When Mn3Co3Al2 in P-4m2 is calculated with PBEsol, the net moment is 1.21 μB/atom.
We ran r2SCAN on VCo2NiSi2 in Pmc21 and found that its net moment is 0.48 μB/atom.